According to harmonic transition-state theory on rev-vdW-DF2, Ti(NH)Br₂* dissociation to TiNBr₂* + H* on the TiN(100) surface exposing both N and Ti (remark: this method missed its lab check on barriers) has a log10 of the forward rate constant in s⁻¹ at 200 °C of 0.4, a log10 of the forward rate constant in s⁻¹ at 300 °C of 2.5, a log10 of the forward rate constant in s⁻¹ at 400 °C of 3.9 and a log10 of the reverse rate coefficient in s⁻¹ per surface site at 300 °C, for unit coverages of the reacting species of 8.6.

According to harmonic transition-state theory on optB88-vdW//rev-vdW-DF2, cyclo[C(CH₂CH₃)CH₂CH₂CH₂CHCH]* → cyclo[C(CH₂CH₃)CH₂CH₂CHCHCH]* + H* on Mo(321) (remark: the same calculation in rev-vdW-DF2 missed its lab check on barriers) has a log10 of the forward rate constant in s⁻¹ at 200 °C of 6.7, a log10 of the forward rate constant in s⁻¹ at 300 °C of 7.7, a log10 of the forward rate constant in s⁻¹ at 400 °C of 8.5 and a log10 of the reverse rate coefficient in s⁻¹ per surface site at 300 °C, for unit coverages of the reacting species of 3.3.

At the harmonic transition-state theory on optB88-vdW//rev-vdW-DF2 level, splitting of Al(CH₃)₂Cl₂* into Al(CH₃)Cl₂* + CH₃* on the mixed aluminum/cobalt-terminated CoAl(110) surface (remark: the same calculation in rev-vdW-DF2 missed its lab check on barriers; a bond is so stretched that an adsorbate may be little more than its pieces; a pose with a barely broken bond is lower; the barrier may be too low, as DFT didn't follow the whole path; no saddle, as the path falls straight to the products) shows a log10 of the forward rate constant in s⁻¹ at 200 °C of 8.2, a log10 of the forward rate constant in s⁻¹ at 300 °C of 8.7 and a log10 of the forward rate constant in s⁻¹ at 400 °C of 9.1.

At the harmonic transition-state theory on RPBE//rev-vdW-DF2 level, the elementary step TaF₂* → TaF* + F* on the N-terminated (10-11) surface of ε-phase TaN shows a log10 of the forward rate constant in s⁻¹ at 200 °C of 6.9, a log10 of the forward rate constant in s⁻¹ at 300 °C of 8.0, a log10 of the forward rate constant in s⁻¹ at 400 °C of 8.7 and a log10 of the reverse rate coefficient in s⁻¹ per surface site at 300 °C, for unit coverages of the reacting species of 4.9.